## Al6TeSe3S2, ultrathin sheet, using the Ga6TeSe3S2 cell parameters
HSE06@PBE results
remark: doubtful
conduction band minimum below the vacuum level: 3.7 eV

## Ga4In2Se3S3, ultrathin sheet, uniaxial strain of +6% parallel to the shortest primitive vector, no Poisson relaxation
DFT-PBEsol results
remark: doubtful
conduction band minimum below the vacuum level: 4.5 eV

## AlInO3, ultrathin sheet, using the GaAlO3 cell parameters
DFT-PBEsol results
remark: doubtful
conduction band minimum below the vacuum level: 7.6 eV

## ordered Bi2S1.5Te1.5, ultrathin sheet, εyy = +3%, other strain components zero, y in-plane and ⊥ shortest lattice vector
DFT-PBE results
remark: doubtful
conduction band minimum below the vacuum level: 4.5 eV

## cadmium(II) bromide (CdBr2), ultrathin sheet
PBE0@PBE results
conduction band minimum below the vacuum level: 3.4 eV

## Bi2OSe2, ultrathin sheet
DFT-PBEsol results
conduction band minimum below the vacuum level: 4.3 eV

## Bi2Te2Se, ultrathin sheet
DFT (LDA) results
conduction band minimum below the vacuum level: 4.8 eV

## Ti3S4Se2, ultrathin sheet, using the Zr3S4Se2 cell parameters
DFT-PBEsol results
conduction band minimum below the vacuum level: 5.6 eV

## Sn4S5Se3, sheet, +1% uniaxial strain in its plane, at right angles to a shortest lattice vector
DFT (LDA) results
remark: doubtful
conduction band minimum below the vacuum level: 5.4 eV

## GeSb2Te4, sheet
DFT-PBEsol results
conduction band minimum below the vacuum level: 4.2 eV

## Re2WS3Se3, ultrathin sheet, biaxially strained in plane by +1%
HSE06@PBE results
remark: doubtful
conduction band minimum below the vacuum level: 4.0 eV

## GeBi2Te4, ultrathin sheet
DFT-r2SCAN results
remark: doubtful
conduction band minimum below the vacuum level: 4.2 eV

## germanium monoselenide (GeSe), ultrathin sheet, uniaxial strain of +1.6% in the sheet plane, transverse to the shortest primitive vector
DFT-PBE results
remark: doubtful
conduction band minimum below the vacuum level: 3.8 eV

## vanadium disulfide (VS2), ultrathin sheet, using the MoS2 cell parameters
HSEsol results
conduction band minimum below the vacuum level: 5.5 eV

## ZrSSe, ultrathin sheet
DFT-r2SCAN results
conduction band minimum below the vacuum level: 5.3 eV

## AsSbSe2Te, ultrathin sheet
DFT-PBEsol results
conduction band minimum below the vacuum level: 4.8 eV

## ordered BiBr1.5I1.5, ultrathin sheet
DFT-r2SCAN results
remark: doubtful
conduction band minimum below the vacuum level: 4.0 eV

## SnSe, sheet
DFT-PBE results
conduction band minimum below the vacuum level: 3.5 eV

## antimony tritelluride (Sb2Te3), ultrathin sheet, biaxially strained in plane by -1%
HSE06@PBE results
conduction band minimum below the vacuum level: 3.7 eV

## Bi3SbTe6, ultrathin sheet, biaxially strained in plane by +0.8%
MS2 results
conduction band minimum below the vacuum level: 4.5 eV

## ordered MoS0.5Se1.5, ultrathin sheet, biaxially strained in plane by +2.25%
DFT-PBEsol results
remark: doubtful
conduction band minimum below the vacuum level: 4.0 eV

## In2SbAsSe3Te3, sheet, on the lattice of Bi2SbAsSe3Te3
DFT-PBEsol results
conduction band minimum below the vacuum level: 5.1 eV

## boron antimonide (BSb), ultrathin sheet
PBEsol+D3(BJ) results
conduction band minimum below the vacuum level: 4.1 eV

## CrAsS4, ultrathin sheet, biaxially strained in plane by +0.75%
SCAN results
remark: not the ground state
conduction band minimum below the vacuum level: 5.6 eV